Calculated properties

| Formula | Case | Theory | Remark | PKA displacement at t = 314.87 fs [Å] |
|---|---|---|---|---|
| disilicon dinitride oxide | O primary knock-on atom (PKA), sinoite structure, axes c < b < a, bonded to 2 Si, 200-atom cell at 0 K, kicked about 3° off [001], 79° from pointing at a bonded neighbour, on a line that passes 0.2 Å from the O atom 4.8 Å ahead, one trajectory after a recoil of 17.2 eV | r2SCAN molecular dynamics | may be off, as a trajectory didn't conserve energy well | 4.72 |